Computed values

Co [P63/mmc], under a constant hydrostatic pressure of 4 GPa, in tension along [2-1-10], other stresses relaxed, stress and strain counted from the hydrostatic state by RPBE → true tensile stress (at 8.1% tensile strain) 9.61 GPa, true tensile stress (at 8.8% tensile strain) 9.38 GPa, true tensile stress (at 10% tensile strain) 8.70 GPa
GaAs [F-43m], under a constant hydrostatic pressure of 8 GPa, in tension along [111], other stresses relaxed, stress and strain counted from the hydrostatic state by PBEsol → true tensile stress (at 15% tensile strain) 19.2 GPa, true tensile stress (at 17.5% tensile strain) 20.7 GPa, true tensile stress (at 20% tensile strain) 21.5 GPa, true tensile stress (at 22.5% tensile strain) 21.7 GPa, true tensile stress (at 25% tensile strain) 21.5 GPa, true tensile stress (at 27.5% tensile strain) 21.1 GPa
MoSi₂ [I4/mmm, #139], C11b structure, under a constant hydrostatic pressure of 8 GPa, in tension along [001], other stresses relaxed, stress and strain counted from the hydrostatic state by PBEsol (remark: past the first instability in r2SCAN) → true tensile stress (at 12.5% tensile strain) 38.6 GPa, true tensile stress (at 15% tensile strain) 41.1 GPa, true tensile stress (at 17.5% tensile strain) 42.3 GPa, true tensile stress (at 20% tensile strain) 42.7 GPa, true tensile stress (at 22.5% tensile strain) 42.4 GPa, true tensile stress (at 25% tensile strain) 41.4 GPa
Ru [P6₃/mmc, #194], under a constant hydrostatic tension of 2 GPa, in tension along [0001], other stresses relaxed, stress and strain counted from the hydrostatic state by r2SCAN (remark: past the first instability in r2SCAN) → true tensile stress (at 7.5% tensile strain) 35.0 GPa, true tensile stress (at 10% tensile strain) 42.8 GPa, true tensile stress (at 12.5% tensile strain) 48.4 GPa, true tensile stress (at 15% tensile strain) 51.2 GPa, true tensile stress (at 17.5% tensile strain) 51.7 GPa, true tensile stress (at 20% tensile strain) 50.9 GPa
Si [Fd3̄m, #227], ordered alloy with C on 1 of 8 Si sites, neutral Si7C cell of symmetry P-43m, in tension along [111], other stresses relaxed by PBEsol → true tensile stress (at 1% tensile strain) 2.01 GPa, true tensile stress (at 2.5% tensile strain) 4.94 GPa, true tensile stress (at 5% tensile strain) 9.49 GPa, true tensile stress (at 7.5% tensile strain) 13.4 GPa, true tensile stress (at 10% tensile strain) 16.6 GPa, true tensile stress (at 12.5% tensile strain) 18.7 GPa
Ge [Fd3̄m, #227], under a constant hydrostatic pressure of 4 GPa, in tension along [111], other stresses relaxed, stress and strain counted from the hydrostatic state by RPBE → true tensile stress (at 15% tensile strain) 13.9 GPa, true tensile stress (at 17.5% tensile strain) 14.6 GPa, true tensile stress (at 20% tensile strain) 14.7 GPa, true tensile stress (at 22.5% tensile strain) 14.5 GPa, true tensile stress (at 25% tensile strain) 14.2 GPa
LiNbO₃ [R3c, #161], LiNbO3-type structure, in tension along [10-11], other stresses relaxed by r2SCAN → true tensile stress (at 1% tensile strain) 1.71 GPa, true tensile stress (at 2.5% tensile strain) 4.11 GPa, true tensile stress (at 5% tensile strain) 7.62 GPa, true tensile stress (at 7.5% tensile strain) 9.98 GPa, true tensile stress (at 8.1% tensile strain) 10.2 GPa, true tensile stress (at 8.8% tensile strain) 10.3 GPa
Mo [Im-3m], in tension along [211], other stresses relaxed by PBEsol → true tensile stress (at 15% tensile strain) 26.4 GPa, true tensile stress (at 17.5% tensile strain) 28.1 GPa, true tensile stress (at 19.1% tensile strain) 28.5 GPa, true tensile stress (at 20% tensile strain) 28.3 GPa, true tensile stress (at 21.2% tensile strain) 27.5 GPa, true tensile stress (at 22.5% tensile strain) 24.8 GPa
Ir [Fm3̄m, #225], under a constant hydrostatic tension of 2 GPa, in tension along [111], other stresses relaxed, stress and strain counted from the hydrostatic state by RPBE → true tensile stress (at 1% tensile strain) 5.54 GPa, true tensile stress (at 2.5% tensile strain) 13.1 GPa, true tensile stress (at 5% tensile strain) 23.6 GPa
C [P6₃/mmc, #194], graphitic structure, in tension along [2-1-10], other stresses relaxed by r²SCAN+rVV10 → true tensile stress (at 1% tensile strain) 10.5 GPa, true tensile stress (at 2.5% tensile strain) 25.2 GPa, true tensile stress (at 5% tensile strain) 47.1 GPa, true tensile stress (at 7.5% tensile strain) 66.0 GPa, true tensile stress (at 10% tensile strain) 81.2 GPa, true tensile stress (at 12.5% tensile strain) 93.5 GPa
RuAl [Pm-3m], under a constant hydrostatic pressure of 8 GPa, in tension along [100], other stresses relaxed, stress and strain counted from the hydrostatic state by PBEsol → true tensile stress (at 1% tensile strain) 2.49 GPa, true tensile stress (at 2.5% tensile strain) 6.01 GPa, true tensile stress (at 5% tensile strain) 11.4 GPa, true tensile stress (at 7.5% tensile strain) 16.1 GPa, true tensile stress (at 10% tensile strain) 20.1 GPa, true tensile stress (at 12.5% tensile strain) 23.5 GPa
Ta [Im3̄m, #229], in tension along [111], other stresses relaxed by RPBE (remark: past the first instability in r2SCAN) → true tensile stress (at 37.5% tensile strain) 26.9 GPa, true tensile stress (at 40% tensile strain) 26.1 GPa
ZnO [P63mc], wurtzite structure, in tension along [2-1-10], other stresses relaxed by RPBE → true tensile stress (at 1% tensile strain) 1.13 GPa, true tensile stress (at 2.5% tensile strain) 2.86 GPa, true tensile stress (at 5% tensile strain) 5.57 GPa, true tensile stress (at 7.5% tensile strain) 8.17 GPa, true tensile stress (at 10% tensile strain) 10.6 GPa, true tensile stress (at 12.5% tensile strain) 12.7 GPa
Al₂O₃ [R3̄c, #167], corundum-type structure, in tension along [10-1-1], other stresses relaxed by PBEsol → true tensile stress (at 12.5% tensile strain) 19.6 GPa
TaN [P6̄m2, #187], WC-type structure, in tension along [2-1-10], other stresses relaxed by r2SCAN → true tensile stress (at 15% tensile strain) 57.9 GPa, true tensile stress (at 17.5% tensile strain) 62.2 GPa, true tensile stress (at 20% tensile strain) 65.2 GPa, true tensile stress (at 22.5% tensile strain) 66.9 GPa, true tensile stress (at 25% tensile strain) 67.3 GPa, true tensile stress (at 27.5% tensile strain) 66.9 GPa
AlN [P63mc], ordered alloy with B on 1 of 8 Al sites, wurtzite structure, neutral Al7BN8 cell of symmetry P3m1, in tension along [0001], other stresses relaxed by RPBE → true tensile stress (at 1% tensile strain) 3.30 GPa, true tensile stress (at 2.5% tensile strain) 8.36 GPa, true tensile stress (at 5% tensile strain) 16.6 GPa, true tensile stress (at 6.2% tensile strain) 20.2 GPa, true tensile stress (at 7.5% tensile strain) 23.6 GPa, true tensile stress (at 8.1% tensile strain) 24.5 GPa
Cu [Fm3̄m, #225], under a constant hydrostatic tension of 2 GPa, in tension along [100], other stresses relaxed, stress and strain counted from the hydrostatic state by RPBE (remark: past the first instability in r2SCAN) → true tensile stress (at 42.5% tensile strain) 18.8 GPa
SiC [P6₃mc, #186], 4H polytype, in uniaxial strain normal to (11-20), lateral lattice held by r2SCAN → true tensile stress (at 18% tensile strain) 54.3 GPa, true tensile stress (at 21% tensile strain) 57.1 GPa, true tensile stress (at 24% tensile strain) 58.6 GPa, true tensile stress (at 27% tensile strain) 59.0 GPa, true tensile stress (at 30% tensile strain) 58.6 GPa, true tensile stress (at 33% tensile strain) 57.4 GPa
WSi2 [I4/mmm], C11b structure, in tension along [110], other stresses relaxed by r2SCAN → true tensile stress (at 1% tensile strain) 4.66 GPa, true tensile stress (at 2.5% tensile strain) 11.1 GPa, true tensile stress (at 5% tensile strain) 20.1 GPa, true tensile stress (at 7.5% tensile strain) 27.2 GPa, true tensile stress (at 10% tensile strain) 32.8 GPa
GaN [P63mc], ordered alloy with Be on 1 of 8 Ga sites, wurtzite structure, neutral Ga7BeN8 cell of symmetry P3m1, in tension along [0001], other stresses relaxed by PBEsol → true tensile stress (at 1% tensile strain) 3.10 GPa, true tensile stress (at 2.5% tensile strain) 7.81 GPa, true tensile stress (at 5% tensile strain) 15.5 GPa, true tensile stress (at 7.5% tensile strain) 22.6 GPa, true tensile stress (at 8.8% tensile strain) 25.2 GPa, true tensile stress (at 10% tensile strain) 27.3 GPa
CoSi2 [Fm-3m], fluorite-type structure, under a constant hydrostatic pressure of 8 GPa, in tension along [100], other stresses relaxed, stress and strain counted from the hydrostatic state by PBEsol → true tensile stress (at 1% tensile strain) 1.53 GPa, true tensile stress (at 2.5% tensile strain) 3.59 GPa, true tensile stress (at 5% tensile strain) 6.66 GPa, true tensile stress (at 7.5% tensile strain) 9.58 GPa, true tensile stress (at 10% tensile strain) 12.4 GPa, true tensile stress (at 12.5% tensile strain) 14.9 GPa
InP [F4̄3m, #216], ordered alloy with Ga on 1 of 4 In sites, neutral In3GaP4 cell of symmetry P-43m, in tension along [111], other stresses relaxed by r2SCAN → true tensile stress (at 13.2% tensile strain) 12.2 GPa, true tensile stress (at 14.1% tensile strain) 12.3 GPa, true tensile stress (at 14.6% tensile strain) 12.3 GPa, true tensile stress (at 14.8% tensile strain) 11.9 GPa, true tensile stress (at 15% tensile strain) 11.7 GPa
TiN [Fm3̄m, #225], in tension along [211], other stresses relaxed by RPBE → true tensile stress (at 15% tensile strain) 35.4 GPa, true tensile stress (at 17.5% tensile strain) 34.3 GPa
Al [Fm-3m], in uniaxial strain normal to (111), lateral lattice held by PBEsol (remark: past the first instability in r2SCAN) → true tensile stress (at 36% tensile strain) 11.5 GPa